## Sc2CuAl3 (P3m1), on the lattice of Sc2CuGa3
r2SCAN results
calculated bandgap energy: 0.00 eV

## Ba4YSbS8 (Cmmm)
evGW0@r2SCAN results
calculated bandgap energy: 1.99 eV

## BaSrCa2As2O (I4mm)
PBEsol results
calculated bandgap energy: 0.64 eV

## Ni3Ag2Cu2 (C2/m)
r2SCAN results
calculated bandgap energy: 0.00 eV

## MnIn2S2Se2 (C2), spins parallel
HSE03 results
calculated bandgap energy: 1.70 eV

## HfHgGa2 (P4/mmm)
HSE06 results
calculated bandgap energy: 0.00 eV

## K5H4F (R-3m)
TPSS results
calculated bandgap energy: 3.96 eV

## Cs2Li4ReO6 (P-3m1), on the lattice of Cs2Li4UO6
LDA+U results
remark: doubtful: differences from other cells or methods may come from unequal k-meshes, smearings or other settings
calculated bandgap energy: 0.00 eV

## Nb2In (Cmcm)
LDA results
calculated bandgap energy: 0.00 eV

## Mg4CuGa (I422)
N12-SX results
calculated bandgap energy: 0.00 eV

## Y6P2SbAs3 (Cm)
HSE06 results
calculated bandgap energy: 0.00 eV

## SrCaNI (R3m)
DD-PBE0 results
calculated bandgap energy: 3.31 eV

## β-CrPO4, spins ferromagnetic
HSE06 results
calculated bandgap energy: 3.59 eV

## CdSn2ZnO4 (Imm2)
mBJ results
calculated bandgap energy: 1.64 eV

## ordered In0.1Ga0.1Al0.8As0.4P0.6 (Pm), -0.75% biaxial strain in the (001) plane
WC results
calculated bandgap energy: 1.19 eV

## Sb3Se4 (P63/m)
r2SCAN results
calculated bandgap energy: 0.00 eV